Calculated properties

## Li2CoF5 (C2/m)
r²SCAN+U results
largest site-resolved magnetic moment: 3.11 Bohr magnetons
magnetization: 0.00 T
E(lowest non-FM order) − E(FM): -67 meV per magnetic atom

## EuCl2 (Fm-3m)
r²SCAN+rVV10 results
largest site-resolved magnetic moment: 6.90 Bohr magnetons
magnetization: 1.00 T
E(lowest non-FM order) − E(FM): 2 meV per magnetic atom

## MnFe4CoSi2 (Pmm2)
DFT-r2SCAN results
largest site-resolved magnetic moment: 2.85 Bohr magnetons
magnetization: 0.00 T
magnitude of the spin polarization at the Fermi level: 0.0 %
E(lowest non-FM order) − E(FM): -7.9 meV per magnetic atom

## Li2AgFeF6 (R3)
r²SCANh results
largest site-resolved magnetic moment: 4.07 Bohr magnetons
magnetization: 0.00 T
E(lowest non-FM order) − E(FM): -1 meV per magnetic atom

## ScZrH3 (P4/nmm)
DFT-r2SCAN results
largest site-resolved magnetic moment: 0.04 Bohr magnetons
magnetization: 0.05 T
magnitude of the spin polarization at the Fermi level: 25 %

## WTcRh2 (P4/mmm)
DFT-r2SCAN results
largest site-resolved magnetic moment: 0.47 Bohr magnetons
magnetization: 0.10 T
magnitude of the spin polarization at the Fermi level: 1 %
E(lowest non-FM order) − E(FM): 5.6 meV per magnetic atom

## CaMn2As2 (P6_3/mmc)
DFT-r2SCAN results
largest site-resolved magnetic moment: 4.00 Bohr magnetons
magnetization: 0.00 T
E(lowest non-FM order) − E(FM): -342 meV per magnetic atom

## AgFeS2 (I-42d)
r²SCAN+rVV10 results
largest site-resolved magnetic moment: 3.37 Bohr magnetons
magnetization: 0.00 T
E(lowest non-FM order) − E(FM): -497 meV per magnetic atom

## MnMoN2 (P6_3/mmc)
DFT-r2SCAN results
largest site-resolved magnetic moment: 3.92 Bohr magnetons
magnetization: 0.00 T
E(lowest non-FM order) − E(FM): -166 meV per magnetic atom

## FeTiO3 (Cc)
r²SCAN+U results
largest site-resolved magnetic moment: 3.40 Bohr magnetons
magnetization: 0.00 T
E(lowest non-FM order) − E(FM): -23 meV per magnetic atom
expt.: FeTiO3 (R-3): ordered moment = 4 μB (for Fe, approximate, neutron diffraction)

## PaTcBN (P4/nmm)
DFT-r2SCAN results
remark: the magnetic order is undecided
largest site-resolved magnetic moment: 0.07 Bohr magnetons
magnetization: 0.04 T
magnitude of the spin polarization at the Fermi level: 5 %
E(lowest non-FM order) − E(FM): 0.0 meV per magnetic atom

## CmCl3 (P63/m)
DFT-r2SCAN results
largest site-resolved magnetic moment: 6.77 Bohr magnetons
magnetization: 0.00 T
E(lowest non-FM order) − E(FM): -1 meV per magnetic atom

## Na13Sn3Se2 (I4/mmm)
DFT-r2SCAN results
largest site-resolved magnetic moment: 0.09 Bohr magnetons
magnetization: 0.00 T
magnitude of the spin polarization at the Fermi level: 20 %
E(lowest non-FM order) − E(FM): 9 meV per magnetic atom

## MgNi4O5 (I4/m)
DFT-r2SCAN results
largest site-resolved magnetic moment: 1.58 Bohr magnetons
magnetization: 0.00 T
E(lowest non-FM order) − E(FM): -146 meV per magnetic atom

## NiRhH2 (P4/nmm)
DFT-r2SCAN results
largest site-resolved magnetic moment: 0.35 Bohr magnetons
magnetization: 0.23 T
magnitude of the spin polarization at the Fermi level: 57 %
E(lowest non-FM order) − E(FM): 5 meV per magnetic atom

## Ca3Cu2N3 (I4/mmm)
DFT-r2SCAN results
remark: the magnetic order is undecided
largest site-resolved magnetic moment: 0.09 Bohr magnetons
magnetization: 0.04 T
magnitude of the spin polarization at the Fermi level: 46 %
E(lowest non-FM order) − E(FM): 1 meV per magnetic atom